First-principles data

At the PET-OMat-S (machine-learned potential) level, ScRh6Ga5 (Cmmm) (remark: without LO-TO splitting) shows a maximum zone-center phonon frequency (no LO-TO splitting) of 279 cm-1. According to PET-OMat-S (machine-learned potential), tetragonal CoSi2TaZr (No. 119) (remark: without LO-TO splitting) has a maximum zone-center phonon frequency (no LO-TO splitting) of 502 cm-1. According to PET-OMat-S (machine-learned potential), Mg2Au4CuSn (R-3m) (remark: without LO-TO splitting) has a maximum zone-center phonon frequency (no LO-TO splitting) of 229 cm-1. According to LDA, trigonal FePdTe2 (No. 164) (remark: doubtful; without LO-TO splitting) has a maximum zone-center phonon frequency (no LO-TO splitting) of 175 cm-1.